r2SCAN+rVV10 gives Ba2CuAuN [P4/mmm] an electronic DOS at the Fermi energy of 0.59 per eV per atom.
hybrid DFT (HSE06) predicts that rubidium potassium neptunium oxide (Rb$_{4}$KNp$_{3}$O$_{12}$) [Im$\bar{3}$m] has a computed minimum direct band gap of 2.88 eV.